DFT results

| Crystal | Case | Method | Average binding energy of interstitial Na [eV/atom] | Average Na insertion potential vs. Na metal [V] | Volume expansion upon Na insertion [%] | Sodium uptake in atoms per formula unit | Energy above competing phases after full Na insertion [meV per atom] |
|---|---|---|---|---|---|---|---|
| MnNaSi₂O₆ clinopyroxene | element: Na | r2SCAN+U | 1.90 | 1.90 | 27.3 | 1 | 15 |